Simulation summary

The reaction BuNH2 → C4H10N* + H* (by N-H scission; BuNH2 = butylamine) on clean Cu(111) (slab cell with a surface area of 0.88 nm²) was studied in r2SCAN+rVV10 (remark: not checked against measurements), where its energy of the adsorbed products relative to the separated reactants, with surface annealing equals -0.77 eV.